First-principles data

Task: estimate the r2SCAN meta-GGA result for an O atom (bonded to 3 In and 1 Zn; 3.28 Å from the defect) at an O vacancy holding one H (charge +1; as H on metal; the missing O was bonded to 3 In; nearest metals In at 2.1 Å, In at 2.3 Å, In at 2.4 Å, In at 2.9 Å and Zn at 3.2 Å) in amorphous In-Ga-Zn-O (In:Ga:Zn = 10:1:1) (remark: not checked against measurements; a learned potential made the glass; without the cell's charged background, about 0.2 eV higher per unit of positive charge; with the core hole its sign may differ).
Answer: O 1s XPS binding energy shift (initial-state approximation) referenced to the mean of all O sites in the defect-free film 0.45 eV and initial-state chemical shift of the O 1s XPS binding energy from the same atom's defect-free value 0.07 eV

Q: What does r2SCAN meta-GGA give for an O atom (bonded to 1 Ga and 2 Zn; 3.44 Å from the defect) at an O vacancy holding one H (charge -1; as H on metal; the missing O was bonded to 4 Zn; nearest metals Zn at 1.6 Å, Zn at 1.8 Å, Zn at 1.9 Å, Zn at 2.1 Å and Zn at 2.9 Å) in non-crystalline Ga-Zn oxide of metal composition Ga:Zn = 1:2 (remark: not checked against measurements; a learned potential made the glass; it may ionize in a larger cell; metals trap two of the electrons, and in HSE06 such forms are almost never as stable as charge +1; without the cell's charged background, about 0.2 eV higher per unit of positive charge; with the core hole its sign may differ)?
A: The O 1s XPS binding energy shift (initial-state approximation) referenced to the mean of all O sites in the defect-free film is -0.66 eV and the initial-state chemical shift of the O 1s XPS binding energy from the same atom's defect-free value is -0.19 eV.

Task: estimate the r2SCAN meta-GGA result for an O atom (bonded to 1 In, 1 Ga and 1 Zn; 2.88 Å from the defect) at interstitial H (charge -1; as H on metal; nearest metals Zn at 1.6 Å, In at 2.5 Å, Zn at 2.7 Å, Zn at 3.0 Å and In at 3.1 Å) in low-density a-InGaZnO4 (ρ = 4.75 g/cm³) (remark: not checked against measurements; a learned potential made the glass; usually not the lowest form at this charge; includes a lasting rearrangement of the glass; without the cell's charged background, about 0.2 eV higher per unit of positive charge; with the core hole its sign may differ).
Answer: O 1s XPS binding energy shift (initial-state approximation) referenced to the mean of all O sites in the defect-free film -0.05 eV and initial-state chemical shift of the O 1s XPS binding energy from the same atom's defect-free value -0.09 eV

Task: estimate the r2SCAN meta-GGA result for an O atom (bonded to 2 In and 1 Zn; 3.13 Å from the defect) at an O vacancy (charge 0; the missing O was bonded to 1 In, 1 Ga and 1 Zn; nearest metals Ga at 1.5 Å, In at 1.7 Å, Zn at 2.3 Å, In at 3.2 Å and Zn at 3.4 Å) in amorphous In-Ga-Zn-O (In:Ga:Zn = 4:2:3) (remark: not checked against measurements; a learned potential made the glass; with the core hole its sign may differ).
Answer: O 1s XPS binding energy shift (initial-state approximation) referenced to the mean of all O sites in the defect-free film -0.31 eV and initial-state chemical shift of the O 1s XPS binding energy from the same atom's defect-free value 0.04 eV

Q: What does r2SCAN meta-GGA give for an O atom (bonded to 3 In; to 3 In and 1 Ga without the defect; 3.58 Å from the defect) at an O vacancy (charge +2; the missing O was bonded to 2 In, 1 Ga and 1 Zn; nearest metals Zn at 1.9 Å, Ga at 2.0 Å, In at 2.4 Å, In at 2.6 Å and Ga at 3.3 Å) in amorphous In-Ga-Zn-O (In:Ga:Zn = 2:1:2) (remark: not checked against measurements; a learned potential made the glass; without the cell's charged background, about 0.2 eV higher per unit of positive charge; with the core hole its sign may differ)?
A: The O 1s XPS binding energy shift (initial-state approximation) referenced to the mean of all O sites in the defect-free film is 0.03 eV and the initial-state chemical shift of the O 1s XPS binding energy from the same atom's defect-free value is -0.04 eV.

Q: What does r2SCAN meta-GGA give for an O atom (bonded to 1 Ga and 2 Zn; 3.14 Å from the defect) at an O vacancy holding one H (charge -1; as H on metal; the missing O was bonded to 2 Ga and 2 Zn; nearest metals Ga at 1.3 Å, Zn at 1.8 Å, Zn at 2.1 Å, Zn at 3.2 Å and Zn at 3.4 Å) in non-crystalline Ga-Zn oxide of metal composition Ga:Zn = 1:1 (remark: not checked against measurements; a learned potential made the glass; metals trap two of the electrons, and in HSE06 such forms are almost never as stable as charge +1; without the cell's charged background, about 0.2 eV higher per unit of positive charge; with the core hole its sign may differ)?
A: The O 1s XPS binding energy shift (initial-state approximation) referenced to the mean of all O sites in the defect-free film is -0.30 eV and the initial-state chemical shift of the O 1s XPS binding energy from the same atom's defect-free value is 0.02 eV.

Task: estimate the r2SCAN meta-GGA result for an O atom (bonded to 2 In and 2 Zn; 3.34 Å from the defect) at an O vacancy holding one H (charge +1; as H on metal; the missing O was bonded to 3 In and 1 Zn; nearest metals Zn at 1.9 Å, In at 2.1 Å, In at 2.5 Å, In at 2.6 Å and Zn at 3.5 Å) in amorphous In-Ga-Zn-O (In:Ga:Zn = 2:1:1) (remark: not checked against measurements; a learned potential made the glass; without the cell's charged background, about 0.2 eV higher per unit of positive charge; with the core hole its sign may differ).
Answer: O 1s XPS binding energy shift (initial-state approximation) referenced to the mean of all O sites in the defect-free film -0.02 eV and initial-state chemical shift of the O 1s XPS binding energy from the same atom's defect-free value 0.14 eV

Q: What does r2SCAN meta-GGA give for an O atom (bonded to 1 In and 2 Ga; to 2 In and 2 Ga without the defect; 2.29 Å from the defect) at an O vacancy (charge 0; the missing O was bonded to 1 In and 2 Ga; nearest metals Ga at 1.6 Å, In at 1.6 Å, Ga at 2.7 Å, Ga at 3.0 Å and In at 3.2 Å) in non-crystalline In-Ga oxide of metal composition In:Ga = 1:1 (remark: not checked against measurements; a learned potential made the glass; with the core hole its sign may differ)?
A: The O 1s XPS binding energy shift (initial-state approximation) referenced to the mean of all O sites in the defect-free film is 0.20 eV and the initial-state chemical shift of the O 1s XPS binding energy from the same atom's defect-free value is 0.06 eV.

Task: estimate the r2SCAN meta-GGA result for an O atom (bonded to 2 In and 1 Ga; 1.63 Å from the defect) at an O vacancy holding two H (charge +2; as one H on metal and a hydroxyl; the missing O was bonded to 3 In; nearest metals In at 2.0 Å, In at 2.3 Å, In at 2.6 Å, In at 2.9 Å and In at 3.3 Å) in amorphous In-Ga-Zn-O (In:Ga:Zn = 5:1:6) (remark: not checked against measurements; a learned potential made the glass; without the cell's charged background, about 0.2 eV higher per unit of positive charge; with the core hole its sign may differ).
Answer: O 1s XPS binding energy shift (initial-state approximation) referenced to the mean of all O sites in the defect-free film 0.55 eV and initial-state chemical shift of the O 1s XPS binding energy from the same atom's defect-free value 0.81 eV

Q: What does r2SCAN meta-GGA give for an O atom (bonded to 3 In; 3.96 Å from the defect) at interstitial H (charge -1; as H on metal; nearest metals In at 2.0 Å, In at 2.0 Å, In at 2.6 Å, In at 2.8 Å and In at 3.4 Å) in a-In2O3 (remark: not checked against measurements; a learned potential made the glass; usually not the lowest form at this charge; without the cell's charged background, about 0.2 eV higher per unit of positive charge; with the core hole its sign may differ)?
A: The O 1s XPS binding energy shift (initial-state approximation) referenced to the mean of all O sites in the defect-free film is -0.47 eV and the initial-state chemical shift of the O 1s XPS binding energy from the same atom's defect-free value is 0.02 eV.

Task: estimate the r2SCAN meta-GGA result for an O atom (bonded to 3 Ga; 3.69 Å from the defect) at interstitial H (charge -1; as H on metal; nearest metals Ga at 1.7 Å, Ga at 1.8 Å, Ga at 2.6 Å, Ga at 3.2 Å and Ga at 3.4 Å) in a-Ga2O3 (remark: not checked against measurements; a learned potential made the glass; usually not the lowest form at this charge; without the cell's charged background, about 0.2 eV higher per unit of positive charge; with the core hole its sign may differ).
Answer: O 1s XPS binding energy shift (initial-state approximation) referenced to the mean of all O sites in the defect-free film -0.14 eV and initial-state chemical shift of the O 1s XPS binding energy from the same atom's defect-free value -0.34 eV

Q: What does r2SCAN meta-GGA give for an O atom (bonded to 2 In and 1 Ga; 3.05 Å from the defect) at an O vacancy (charge +2; the missing O was bonded to 2 In and 2 Zn; nearest metals Zn at 2.1 Å, In at 2.4 Å, In at 2.5 Å, Zn at 2.5 Å and In at 3.2 Å) in amorphous In-Ga-Zn oxide (In:Ga:Zn = 3:1:2) (remark: not checked against measurements; a learned potential made the glass; without the cell's charged background, about 0.2 eV higher per unit of positive charge; with the core hole its sign may differ)?
A: The O 1s XPS binding energy shift (initial-state approximation) referenced to the mean of all O sites in the defect-free film is -0.27 eV and the initial-state chemical shift of the O 1s XPS binding energy from the same atom's defect-free value is -0.25 eV.